Task: estimate the DFT (PBEsol) result for rhombohedral Zr₄Y₃LaO₁₄ in R3̄m (remark: doubtful).
Answer: hole effective mass (harmonic mean over directions) 0.877 mₑ

Task: estimate the HSE06 hybrid DFT result for the (112̄0) face of rhombohedral Sn₆Cu₅Au in R3̄ (10.8 Å thick film).
Answer: theoretical bandgap energy 0.0 eV

Q: What does SevenNet-0 (machine-learned potential) give for tetragonal NiPdCo₄Fe₆ in P4mm (remark: doubtful: it relaxed to a cell whose proportions differ from the given one's by over 8%)?
A: The bulk modulus B_0 is 108 GPa.

Task: estimate the MACE-MPA-0 (machine-learned potential) result for monoclinic Y₅S₆ in C2/m.
Answer: mean atomic volume 23 Å3/atom

Task: estimate the TM result for tetragonal Al₃Pd₂Co in P4/mmm.
Answer: N(E) within ~0.2 eV of E_F 0.372 states/eV per atom, spin polarization near the Fermi level 8.71 % and maximum spin magnetic moment on a single atom 0.586 Bohr magnetons

Task: estimate the DFT-LDA result for the (100) surface of SrCoSi in P4/nmm (9.7 Å film).
Answer: theoretical bandgap energy 0.0 eV

Q: What does mBEEF give for Bi substituting for Se (site 1 of 3) in Mg2Cd3Se5 in I-4m2 (1 in 25) (remark: doubtful: it includes the strain energy of another functional's geometry)?
A: The energy of substitution is 2.9 eV.

Q: What does HSE06 hybrid DFT give for neutral V_Rh (5-fold site) in hexagonal Rh₆BaGe₄ in P6̄m2 (33-atom supercell, elemental reference states) (remark: doubtful: it includes the strain energy of another functional's geometry)?
A: The energy of formation is 2.3 eV.

Q: What does r2SCAN+rVV10 give for neutral Inᵢ in monoclinic Ga₃In₅As₈ in Pm (32-atom supercell, elemental reference states) (remark: doubtful)?
A: The energy of formation is 3.3 eV.

Q: What does HISS+SOC give for the (100) face of tetragonal NaK₂SbO₄ in I4̄ (9.2 Å thick film) (remark: doubtful: it includes the strain energy of another functional's geometry)?
A: The surface energy per unit area is 0.3 J/m^2.

Q: What does r2SCAN meta-GGA give for B_Si (site 1 of 4) in trigonal MoWSi₄C₆ in P3m1 (site fraction 1/16)?
A: The N(E) within ~0.4 eV of E_F is 0.285 states/eV per atom.

Task: estimate the DFT (PBEsol) result for Si_Pb (2-fold site) in tetragonal Pb₃Au in I4̄2m (4.17% Si substitution).
Answer: N(E) within ~0.4 eV of E_F 0.471 states/eV per atom